First-principles data

## triclinic ordered Sc₀.₅In₀.₅N (P-1, no. 2)
PW91 results
remark: doubtful: it includes the strain energy of another functional's geometry
energy relative to the C2/m order: 1.095 meV/atom